Computed values

Crystal & Space group & measured & Theory & Result \\
\hline
SmMgTl & P-62m & - & DFT (r2SCAN) & wavelength at the reflectance minimum 390 nm; reflectivity at the dip wavelength 49 % \\
C$_{22}$H$_{40}$N$_{2}$O$_{4}$ & P$\bar{1}$ & - & r2SCAN+rVV10 & formation energy per atom -0.27 eV/atom \\
ScPd$_{2}$Au & P4/mmm & - & DFT (r2SCAN) & Fermi-level DOS including spin-orbit effects 0.19 per eV per atom \\
Y$_{2}$NiRh$_{2}$ & Immm & - & DFT (r2SCAN) & formation energy per atom -0.66 eV/atom \\
Zr$_{3}$Ir$_{2}$CuGa$_{2}$Al & Amm2 & - & DFT (r2SCAN) & copper electric field gradient (V$_{zz}$) 3.38 ×10²¹ V/m²; η of the EFG at Cu 0.17; abs(C$_{Q}$) for Cu 18.0 MHz; highest zero-field quadrupole resonance frequency of the Cu nuclei 9.04 MHz; gallium electric field gradient (V$_{zz}$) -5.10 ×10²¹ V/m²; η of the EFG at Ga 0.87 \\
BaTi$_{6}$O$_{12}$ & P$\bar{1}$ & - & r2SCAN+U & net magnetic moment μ 0.11 μB/atom \\
potassium metasilicate (K$_{2}$SiO$_{3}$) & P2$_{1}$/c & K2SiO3 (phase not stated): refractive index = 1.521 (at 589 nm, middle principal value, 298 K) & r2SCAN shifted to the HSE06 gap & refractive index at 35° from [001] at a wavelength of 589 nm 1.55; b-axis refractive index at 589 nm 1.55; refractive index for 589 nm light polarised at an angle of 17° to the a-axis 1.56 \\
C6H8FeKN3O10 & P2/c & - & r2SCAN+U+rVV10 & T$_{ord}$ (mean field) 8.0 K; paramagnetic Curie temperature θ$_{p}$ -9.5 K; bandwidth of spin-wave excitations 1.1 meV \\
BaCa$_{2}$LaCu & P4/mmm & - & DFT (r2SCAN) & K$_{0}$ 23 GPa \\
Cs$_{6}$I$_{3}$Cl$_{2}$F & C2/m & - & r2SCAN+rVV10 & per-atom electron population of the occupied Cs(5p) states 6.0; band center ε_5p − E$_{VBM}$ of occupied Cs states -7.05 eV; per-atom electron population of the occupied I(5p) states 5.7; band center ε_5p − E$_{VBM}$ of occupied I states -0.42 eV; per-atom electron population of the occupied Cl(3p) states 5.8; band center ε_3p − E$_{VBM}$ of occupied Cl states -1.49 eV \\
Sr$_{5}$SnS$_{6}$ & C2/m & - & r2SCAN+rVV10 & tin electric field gradient (V$_{zz}$) 0.049 ×10²¹ V/m²; η of the EFG at Sn 0.62 \\
Bi12O16F5 & P-1 & - & DFT (r2SCAN) & CBM effective mass 15.00 m0 \\